Ta3NbW2Ag2 [Pmm2]; r2SCAN; mean atomic volume 17 Å³ per atom
Pt5W [P-62m]; PET-OMAD-S (machine-learned potential); E_form -0.2 eV atom⁻¹